{"formula": "CH3 adsorbed on Mo(110) precovered with 2.3 acac per nm²", "case": "1.75 nm² cell, acac: acetylacetonate", "xc": "rev-vdW-DF2", "remark": "the layer has a lower arrangement that the search missed", "shortest bond from adsorbate C to surface Mo [Å]": 2.27, "longest C-H bond length within the adsorbate [Å]": 1.13}